First-principles data

PBEsol + Kubo-Greenwood gives randomly distributed substitutional Si on Co sites in Co (space group No. 194) (concentration of 3.1 per 100 lattice sites, magnetic moments initialized parallel, no lattice vibrations, isotropic average) (remark: not checked against measurements; the extrapolation to zero broadening is over 20% unsure; functionals differ widely on it) a spin-up residual resistivity (spin parallel to the initial moments) of 15 micro-ohm cm and a residual electrical resistivity of the down-spin subband alone (initial moments taken as spin up) of 70 micro-ohm cm.